DFT results

Mo(CO)6 adsorbed on a full inhibitor layer of benzenethiol (bound by PhSH → C6H5* + S* + ½ H2; 2.0 per nm²) on bare Mo(110) (1.54 nm² cell) was studied in transition-state theory on r2SCAN+rVV10 (remark: not checked against measurements; with estimated vibrations), where its Arrhenius desorption activation energy of the intact molecule at 250 °C equals 0.40 eV, its log10 of the pre-exponential factor for molecular desorption in s⁻¹ at 250 °C equals 16.4, its log10 of the rate coefficient for molecular desorption in s⁻¹ at 150 °C equals 11.6 and its log10 of the rate coefficient for molecular desorption in s⁻¹ at 250 °C equals 12.6.

H2O adsorbed on a full inhibitor layer of butylphosphonic acid (bound by BuPO3H2 + OH* → PC4H10O3* + H2O; 4.7 per nm²) on amorphous Ta2O5 with 4.7 OH per nm² (1.27 nm² cell) was studied in transition-state theory on optB88-vdW//r2SCAN+rVV10 (remark: r2SCAN+rVV10 missed its lab check on layers' densities and losses; one patch of a glass that a learned potential made; the reference surface relaxed to a lower form; the slab has a lower form), where its Arrhenius desorption activation energy of the intact molecule at 250 °C equals 0.55 eV, its log10 of the rate coefficient for molecular desorption in s⁻¹ at 150 °C equals 9.4, its log10 of the rate coefficient for molecular desorption in s⁻¹ at 250 °C equals 10.6, its log10 of the rate coefficient for molecular desorption in s⁻¹ at 350 °C equals 11.5 and its log10 of the rate coefficient for molecular desorption in s⁻¹ at 450 °C equals 12.1.

Bis(ethylcyclopentadienyl)ruthenium adsorbed on a full inhibitor layer of trimethoxy(propyl)silane (bound by Si(nPr)(OMe)3 + H* → SiC5H13O2* + CH4O; 2.5 per nm²), less one molecule per cell, on amorphous HfO$_2$ with 6.7 OH per 100 Å² of surface (1.19 nm² cell) was studied in transition-state theory on r2SCAN+rVV10 (remark: not checked against measurements; one patch of a glass that a learned potential made; with estimated vibrations), where its Arrhenius desorption activation energy of the intact molecule at 250 °C equals 0.90 eV, its log10 of the pre-exponential factor for molecular desorption in s⁻¹ at 250 °C equals 18.2, its log10 of the rate coefficient for molecular desorption in s⁻¹ at 150 °C equals 7.5, its log10 of the rate coefficient for molecular desorption in s⁻¹ at 250 °C equals 9.5 and its log10 of the rate coefficient for molecular desorption in s⁻¹ at 350 °C equals 10.9.

RuO4 adsorbed on a full inhibitor layer of 1,3-dimethylimidazol-2-ylidene (bound by IMe + H* → C5H9N2*; 0.7 per nm²) on methylated amorphous SiO$_2$ as a model for SiOCH, with 2.8 Si–CH$_3$ nm⁻² and 1.4 OH nm⁻² (1.45 nm² cell) was studied in transition-state theory on HSE06-D3(BJ)//r2SCAN+rVV10 (remark: not checked against measurements; one patch of a glass that a learned potential made; the slab may have a lower form; with estimated vibrations), where its Arrhenius desorption activation energy of the intact molecule at 250 °C equals 0.37 eV, its log10 of the rate coefficient for molecular desorption in s⁻¹ at 150 °C equals 11.0, its log10 of the rate coefficient for molecular desorption in s⁻¹ at 250 °C equals 11.9 and its log10 of the rate coefficient for molecular desorption in s⁻¹ at 350 °C equals 12.4.

RuO4 adsorbed on TiN(111), with a full layer of O in the places of the next N, and H on one O in three (0.93 nm² cell) was studied in transition-state theory on optB88-vdW//r2SCAN+rVV10 (remark: not checked against measurements; includes a rearrangement of the surface), where its Arrhenius desorption activation energy of the intact molecule at 250 °C equals 3.10 eV, its log10 of the rate coefficient for molecular desorption in s⁻¹ at 150 °C equals -20.6, its log10 of the rate coefficient for molecular desorption in s⁻¹ at 250 °C equals -13.5, its log10 of the rate coefficient for molecular desorption in s⁻¹ at 350 °C equals -8.8 and its log10 of the rate coefficient for molecular desorption in s⁻¹ at 450 °C equals -5.3.

Within transition-state theory on r2SCAN+rVV10, bis(ethylcyclopentadienyl)ruthenium adsorbed on a full inhibitor layer of trichloro(propyl)silane (bound by Si(nPr)Cl3 → SiC3H7Cl* + 2 Cl*; 1.3 per nm²), less one molecule per cell, on pristine Ru(0001) (1.57 nm² cell) (remark: not checked against measurements; with estimated vibrations) is found to have an Arrhenius desorption activation energy of the intact molecule at 250 °C of 3.10 eV, a log10 of the pre-exponential factor for molecular desorption in s⁻¹ at 250 °C of 18.5, a log10 of the rate coefficient for molecular desorption in s⁻¹ at 150 °C of -18.5, a log10 of the rate coefficient for molecular desorption in s⁻¹ at 250 °C of -11.4 and a log10 of the rate coefficient for molecular desorption in s⁻¹ at 350 °C of -6.6.

Tetrakis(ethylmethylamido)hafnium adsorbed on 0.50 ML O/W(110) in the (2×1) phase (3-fold hollow sites) (1.13 nm² cell) was studied in transition-state theory on r2SCAN+rVV10 (remark: not checked against measurements; crowded by its periodic images), where its Arrhenius desorption activation energy of the intact molecule at 250 °C equals 2.58 eV, its log10 of the pre-exponential factor for molecular desorption in s⁻¹ at 250 °C equals 24.1, its log10 of the rate coefficient for molecular desorption in s⁻¹ at 150 °C equals -6.6, its log10 of the rate coefficient for molecular desorption in s⁻¹ at 250 °C equals -0.7, its log10 of the rate coefficient for molecular desorption in s⁻¹ at 350 °C equals 3.3 and its log10 of the rate coefficient for molecular desorption in s⁻¹ at 450 °C equals 6.1.

H2O adsorbed on a full inhibitor layer of acetic acid (bound by AcOH + NH2* → C2H3O2* + NH3; 4.3 per nm²) on a-Si$_3$N$_4$ slab terminated by NH$_2$ (4.3 nm⁻²) and NH (4.3 nm⁻²) (1.16 nm² cell) was studied in transition-state theory on optB88-vdW//r2SCAN+rVV10 (remark: r2SCAN+rVV10 missed its lab check on layers' densities and losses; one patch of a glass that a learned potential made; the slab has a lower form), where its Arrhenius desorption activation energy of the intact molecule at 250 °C equals 0.51 eV, its log10 of the rate coefficient for molecular desorption in s⁻¹ at 150 °C equals 9.8, its log10 of the rate coefficient for molecular desorption in s⁻¹ at 250 °C equals 11.0, its log10 of the rate coefficient for molecular desorption in s⁻¹ at 350 °C equals 11.7 and its log10 of the rate coefficient for molecular desorption in s⁻¹ at 450 °C equals 12.3.

Within transition-state theory on optB88-vdW//r2SCAN+rVV10, bis(ethylbenzene)molybdenum adsorbed on AlN(0001) with three NH$_2$ and one NH$_3$ per four surface Al atoms (1.00 nm² cell) (remark: not checked against measurements; a structure isn't fully relaxed; the polar slab has an unscreened field) is found to have an Arrhenius desorption activation energy of the intact molecule at 250 °C of 1.05 eV, a log10 of the rate coefficient for molecular desorption in s⁻¹ at 150 °C of 5.4, a log10 of the rate coefficient for molecular desorption in s⁻¹ at 250 °C of 7.8, a log10 of the rate coefficient for molecular desorption in s⁻¹ at 350 °C of 9.4 and a log10 of the rate coefficient for molecular desorption in s⁻¹ at 450 °C of 10.5.

HfCl4 adsorbed on a full inhibitor layer of aniline (bound by aniline + OH* → C6H6N* + H2O; 4.5 per nm²), less one molecule per cell, on amorphous Al$_2$O$_3$ with 7.2 OH per 100 Å² of surface (1.11 nm² cell) was studied in transition-state theory on r2SCAN+rVV10 (remark: not checked against measurements; one patch of a glass that a learned potential made; the slab has a lower form; with estimated vibrations), where its Arrhenius desorption activation energy of the intact molecule at 250 °C equals 1.39 eV, its log10 of the pre-exponential factor for molecular desorption in s⁻¹ at 250 °C equals 17.0, its log10 of the rate coefficient for molecular desorption in s⁻¹ at 150 °C equals 0.5, its log10 of the rate coefficient for molecular desorption in s⁻¹ at 250 °C equals 3.7 and its log10 of the rate coefficient for molecular desorption in s⁻¹ at 350 °C equals 5.8.

Within transition-state theory on r2SCAN+rVV10, HfCl4 adsorbed on a full inhibitor layer of benzotriazole (bound by benzotriazole → C6H4N3* + ½ H2; 4.7 per nm²), less one molecule per cell, on bare Cu(111) (1.48 nm² cell) (remark: not checked against measurements; the inhibitors move aside, over an unknown barrier; with estimated vibrations) is found to have an Arrhenius desorption activation energy of the intact molecule at 250 °C of 1.53 eV, a log10 of the pre-exponential factor for molecular desorption in s⁻¹ at 250 °C of 16.8, a log10 of the rate coefficient for molecular desorption in s⁻¹ at 150 °C of -1.4, a log10 of the rate coefficient for molecular desorption in s⁻¹ at 250 °C of 2.1 and a log10 of the rate coefficient for molecular desorption in s⁻¹ at 350 °C of 4.5.

Within transition-state theory on r2SCAN+rVV10, H2 adsorbed on a full inhibitor layer of butanethiol (bound by BuSH + OH* → C4H9S* + H2O; 2.7 per nm²) on amorphous TiO$_2$ with 4.1 OH per 100 Å² of surface (1.46 nm² cell) (remark: this method missed its lab check on layers' densities and losses; one patch of a glass that a learned potential made) is found to have an Arrhenius desorption activation energy of the intact molecule at 250 °C of 0.01 eV, a log10 of the pre-exponential factor for molecular desorption in s⁻¹ at 250 °C of 12.9, a log10 of the rate coefficient for molecular desorption in s⁻¹ at 150 °C of 12.8, a log10 of the rate coefficient for molecular desorption in s⁻¹ at 250 °C of 12.8, a log10 of the rate coefficient for molecular desorption in s⁻¹ at 350 °C of 12.8 and a log10 of the rate coefficient for molecular desorption in s⁻¹ at 450 °C of 12.8.

Trichloro(cyclopentadienyl)hafnium adsorbed on bare (001) face of TiSi$_2$ in the C54 structure (Strukturbericht notation) (1.57 nm² cell) was studied in transition-state theory on rev-vdW-DF2//r2SCAN+rVV10 (remark: not checked against measurements; includes a rearrangement of the surface; the slab has a lower form), where its Arrhenius desorption activation energy of the intact molecule at 250 °C equals 2.61 eV, its log10 of the rate coefficient for molecular desorption in s⁻¹ at 150 °C equals -11.7, its log10 of the rate coefficient for molecular desorption in s⁻¹ at 250 °C equals -5.8, its log10 of the rate coefficient for molecular desorption in s⁻¹ at 350 °C equals -1.8 and its log10 of the rate coefficient for molecular desorption in s⁻¹ at 450 °C equals 1.1.

Within transition-state theory on r2SCAN+rVV10, tetrakis(ethylmethylamido)hafnium adsorbed on NH$_2$/OH/NH-terminated amorphous Si$_2$N$_2$O (1.7, 3.4 and 3.4 groups/nm², respectively) (1.18 nm² cell) (remark: not checked against measurements; crowded by its periodic images; one patch of a glass that a learned potential made; the slab has a lower form) is found to have an Arrhenius desorption activation energy of the intact molecule at 250 °C of 1.25 eV, a log10 of the pre-exponential factor for molecular desorption in s⁻¹ at 250 °C of 22.4, a log10 of the rate coefficient for molecular desorption in s⁻¹ at 150 °C of 7.5, a log10 of the rate coefficient for molecular desorption in s⁻¹ at 250 °C of 10.4 and a log10 of the rate coefficient for molecular desorption in s⁻¹ at 350 °C of 12.3.

Within transition-state theory on optB88-vdW//r2SCAN+rVV10, dichlorobis(cyclopentadienyl)hafnium adsorbed on amorphous WO$_3$ with 4.1 × 10¹⁴ OH/cm² (model of W native oxide) (1.46 nm² cell) (remark: not checked against measurements; one patch of a glass that a learned potential made) is found to have an Arrhenius desorption activation energy of the intact molecule at 250 °C of 1.07 eV, a log10 of the rate coefficient for molecular desorption in s⁻¹ at 150 °C of 5.1, a log10 of the rate coefficient for molecular desorption in s⁻¹ at 250 °C of 7.6, a log10 of the rate coefficient for molecular desorption in s⁻¹ at 350 °C of 9.2 and a log10 of the rate coefficient for molecular desorption in s⁻¹ at 450 °C of 10.4.